Computed values

LDA run on trigonal AlTaSi in P3₂12, #153 finished: D(E) averaged from about 0.2 eV below to about 0.2 eV above E_F = 0.467 states/eV per atom
GGA-PBEsol run on monoclinic RuNi₃Nb₈ in C2/m, #12, -2% biaxial strain in the (001) plane (remark: without LO-TO splitting) finished: ω_max(Γ) = 270 cm-1